Simulation summary

1. tetragonal BeNa₂GeO₄ (I4̄, tetragonal): PBEsol compression modulus 86 GPa
2. orthorhombic Au₃NbS₂Se₂ (Cmm2, orthorhombic): r2SCAN transverse wave speed cT in a polycrystalline solid 1.631 km s⁻¹, ΘD (elastic) 181.0 K